Computed values

- gas-phase reaction Ge(OAc)2 → Ge(OAc) + OAc: a collision-limit estimate on ωB97M(2)//PBE0-D3(BJ) (remark: not checked against measurements) log10 of an upper bound on the high-pressure rate constant in s⁻¹ (200 °C) -25.7, log10 of an upper bound on the high-pressure rate constant in s⁻¹ (300 °C) -17.8, log10 of an upper bound on the high-pressure rate constant in s⁻¹ (400 °C) -12.3
- the gas-phase reaction AlHEt2 → AlEt2 + H: a collision-limit estimate on PBE0-D3(BJ) (remark: not checked against measurements) log10 of an upper bound on the high-pressure rate constant in s⁻¹ (200 °C) -20.5, log10 of an upper bound on the high-pressure rate constant in s⁻¹ (300 °C) -14.1, log10 of an upper bound on the high-pressure rate constant in s⁻¹ (400 °C) -9.6
- gas-phase reaction WCl3(OH)3 → WCl2(OH)3 + Cl: a collision-limit estimate on r²SCAN-D4//PBE0-D3(BJ) (remark: not checked against measurements) log10 of an upper bound on the high-pressure rate constant in s⁻¹ (200 °C) -12.6, log10 of an upper bound on the high-pressure rate constant in s⁻¹ (300 °C) -7.4, log10 of an upper bound on the high-pressure rate constant in s⁻¹ (400 °C) -3.8
- gas-phase reaction Hf(NMe2)3(OEt) → Hf(NMe2)2(OEt) + NMe2: a collision-limit estimate on CCSD(T)//PBE0-D3(BJ) (remark: not checked against measurements) log10 of an upper bound on the high-pressure rate constant in s⁻¹ (200 °C) -23.9, log10 of an upper bound on the high-pressure rate constant in s⁻¹ (300 °C) -16.4, log10 of an upper bound on the high-pressure rate constant in s⁻¹ (400 °C) -11.1
- gas-phase reaction AlCl2(NMe2) → AlCl2 + NMe2: a collision-limit estimate on CCSD(T)//PBE0-D3(BJ) (remark: not checked against measurements) log10 of an upper bound on the high-pressure rate constant in s⁻¹ (200 °C) -23.9, log10 of an upper bound on the high-pressure rate constant in s⁻¹ (300 °C) -16.3, log10 of an upper bound on the high-pressure rate constant in s⁻¹ (400 °C) -11.0
- gas-phase reaction TaCl4(NEtMe) → TaCl4 + NEtMe: a collision-limit estimate on ωB97M-V//PBE0-D3(BJ) (remark: not checked against measurements) log10 of an upper bound on the high-pressure rate constant in s⁻¹ (200 °C) -13.2, log10 of an upper bound on the high-pressure rate constant in s⁻¹ (300 °C) -7.5, log10 of an upper bound on the high-pressure rate constant in s⁻¹ (400 °C) -3.5
- gas-phase reaction Ag(acac) → Ag + acac, acac: acetylacetonato: a collision-limit estimate on CCSD(T)//PBE0-D3(BJ) (remark: not checked against measurements) log10 of an upper bound on the high-pressure rate constant in s⁻¹ (200 °C) -8.7, log10 of an upper bound on the high-pressure rate constant in s⁻¹ (300 °C) -4.2, log10 of an upper bound on the high-pressure rate constant in s⁻¹ (400 °C) -1.0
- gas-phase reaction InMe2(NHEt) → InMe2 + NHEt: a collision-limit estimate on r²SCAN-D4//PBE0-D3(BJ) (remark: not checked against measurements) log10 of an upper bound on the high-pressure rate constant in s⁻¹ (200 °C) -10.1, log10 of an upper bound on the high-pressure rate constant in s⁻¹ (300 °C) -5.0, log10 of an upper bound on the high-pressure rate constant in s⁻¹ (400 °C) -1.4
- the gas-phase reaction AlMe2Cl(SMe2) → AlMe2Cl + Me2S: a collision-limit estimate on PBE0-D3(BJ) (remark: not checked against measurements) log10 of an upper bound on the high-pressure rate constant in s⁻¹ (200 °C) 8.3, log10 of an upper bound on the high-pressure rate constant in s⁻¹ (300 °C) 10.0, log10 of an upper bound on the high-pressure rate constant in s⁻¹ (400 °C) 11.2
- gas-phase reaction MoF5 → MoF4 + F: a collision-limit estimate on PBE0-D3(BJ) (remark: not checked against measurements) log10 of an upper bound on the high-pressure rate constant in s⁻¹ (200 °C) -25.1, log10 of an upper bound on the high-pressure rate constant in s⁻¹ (300 °C) -17.8, log10 of an upper bound on the high-pressure rate constant in s⁻¹ (400 °C) -12.6
- gas-phase reaction TeH(OSiMe3) → TeH + OSiMe3: a collision-limit estimate on r²SCAN-D4//PBE0-D3(BJ) (remark: not checked against measurements; spin-orbit coupling is treated only roughly) log10 of an upper bound on the high-pressure rate constant in s⁻¹ (200 °C) -9.1, log10 of an upper bound on the high-pressure rate constant in s⁻¹ (300 °C) -4.4, log10 of an upper bound on the high-pressure rate constant in s⁻¹ (400 °C) -1.2
- gas-phase reaction GePhCl3 → GeCl3 + Ph: a collision-limit estimate on CCSD(T)//PBE0-D3(BJ) (remark: not checked against measurements) log10 of an upper bound on the high-pressure rate constant in s⁻¹ (200 °C) -21.9, log10 of an upper bound on the high-pressure rate constant in s⁻¹ (300 °C) -14.7, log10 of an upper bound on the high-pressure rate constant in s⁻¹ (400 °C) -9.6
- gas-phase reaction Si(NH2)4 → Si(NH2)3 + NH2: a collision-limit estimate on ωB97M-V//PBE0-D3(BJ) (remark: not checked against measurements) log10 of an upper bound on the high-pressure rate constant in s⁻¹ (200 °C) -33.3, log10 of an upper bound on the high-pressure rate constant in s⁻¹ (300 °C) -24.1, log10 of an upper bound on the high-pressure rate constant in s⁻¹ (400 °C) -17.6
- gas-phase reaction Zn(triaz)2 → Zn(triaz) + triaz, triaz: 1,3-diisopropyltriazenido: a collision-limit estimate on PBE0-D3(BJ) (remark: not checked against measurements) log10 of an upper bound on the high-pressure rate constant in s⁻¹ (200 °C) -16.3, log10 of an upper bound on the high-pressure rate constant in s⁻¹ (300 °C) -9.6, log10 of an upper bound on the high-pressure rate constant in s⁻¹ (400 °C) -5.0
- gas-phase reaction GeCl2(thf) → GeCl2 + THF, thf: tetrahydrofuran: a collision-limit estimate on ωB97M-V//PBE0-D3(BJ) (remark: not checked against measurements) log10 of an upper bound on the high-pressure rate constant in s⁻¹ (200 °C) 9.9, log10 of an upper bound on the high-pressure rate constant in s⁻¹ (300 °C) 11.3, log10 of an upper bound on the high-pressure rate constant in s⁻¹ (400 °C) 12.4
- gas-phase reaction InF2Cl → InF2 + Cl: a collision-limit estimate on ωB97M-V//PBE0-D3(BJ) (remark: not checked against measurements) log10 of an upper bound on the high-pressure rate constant in s⁻¹ (200 °C) -22.5, log10 of an upper bound on the high-pressure rate constant in s⁻¹ (300 °C) -15.7, log10 of an upper bound on the high-pressure rate constant in s⁻¹ (400 °C) -10.9
- gas-phase reaction Pt(dmae)2 → Pt(dmae) + dmae, dmae: 2-dimethylaminoethoxo: a collision-limit estimate on ωB97M(2)//PBE0-D3(BJ) (remark: not checked against measurements; far from the other functionals) log10 of an upper bound on the high-pressure rate constant in s⁻¹ (200 °C) -37.5, log10 of an upper bound on the high-pressure rate constant in s⁻¹ (300 °C) -26.9, log10 of an upper bound on the high-pressure rate constant in s⁻¹ (400 °C) -19.5
- gas-phase reaction Si(allyl)H3 → SiH3 + allyl: a collision-limit estimate on CCSD(T)//PBE0-D3(BJ) (remark: not checked against measurements; the program warned about an electronic state) log10 of an upper bound on the high-pressure rate constant in s⁻¹ (200 °C) -15.2, log10 of an upper bound on the high-pressure rate constant in s⁻¹ (300 °C) -9.4, log10 of an upper bound on the high-pressure rate constant in s⁻¹ (400 °C) -5.4
- the gas-phase reaction [ZnMeBr]2 → 2 ZnMeBr: a collision-limit estimate on PBE0-D3(BJ) (remark: not checked against measurements) log10 of an upper bound on the high-pressure rate constant in s⁻¹ (200 °C) 8.7, log10 of an upper bound on the high-pressure rate constant in s⁻¹ (300 °C) 10.0, log10 of an upper bound on the high-pressure rate constant in s⁻¹ (400 °C) 10.9
- the gas-phase reaction TeH(NHtBu) → TeH + NHtBu: a collision-limit estimate on ωB97M-V//PBE0-D3(BJ) (remark: not checked against measurements; spin-orbit coupling is treated only roughly) log10 of an upper bound on the high-pressure rate constant in s⁻¹ (200 °C) -2.8, log10 of an upper bound on the high-pressure rate constant in s⁻¹ (300 °C) 0.8, log10 of an upper bound on the high-pressure rate constant in s⁻¹ (400 °C) 3.4
- gas-phase reaction Ta(OtBu)5 → Ta(OtBu)4 + OtBu: a collision-limit estimate on r²SCAN-D4//PBE0-D3(BJ) (remark: not checked against measurements) log10 of an upper bound on the high-pressure rate constant in s⁻¹ (200 °C) -21.5, log10 of an upper bound on the high-pressure rate constant in s⁻¹ (300 °C) -13.9, log10 of an upper bound on the high-pressure rate constant in s⁻¹ (400 °C) -8.5
- gas-phase reaction AlMe(NH2)2 → Al(NH2)2 + Me: a collision-limit estimate on ωB97M(2)//PBE0-D3(BJ) (remark: not checked against measurements) log10 of an upper bound on the high-pressure rate constant in s⁻¹ (200 °C) -21.5, log10 of an upper bound on the high-pressure rate constant in s⁻¹ (300 °C) -14.6, log10 of an upper bound on the high-pressure rate constant in s⁻¹ (400 °C) -9.7
- the gas-phase reaction Si(NH2)2(NMe2)2 → Si(NH2)(NMe2)2 + NH2: a collision-limit estimate on ωB97M-V//PBE0-D3(BJ) (remark: not checked against measurements) log10 of an upper bound on the high-pressure rate constant in s⁻¹ (200 °C) -32.3, log10 of an upper bound on the high-pressure rate constant in s⁻¹ (300 °C) -23.2, log10 of an upper bound on the high-pressure rate constant in s⁻¹ (400 °C) -16.8
- gas-phase reaction CoF2 → CoF + F: a collision-limit estimate on ωB97M(2)//PBE0-D3(BJ) (remark: not checked against measurements) log10 of an upper bound on the high-pressure rate constant in s⁻¹ (200 °C) -40.3, log10 of an upper bound on the high-pressure rate constant in s⁻¹ (300 °C) -30.4, log10 of an upper bound on the high-pressure rate constant in s⁻¹ (400 °C) -23.4